{"compound": "cluster of 3 Pd atoms on the bare InP(110) surface", "system": "lowest-energy configuration found, surface reaction allowed", "method": "r2SCAN+rVV10", "remark": "this method missed its lab check; it reacts with the surface, and a lower structure may well be missing", "binding energy per atom against free atoms (positive if bound) [eV]": 4.13}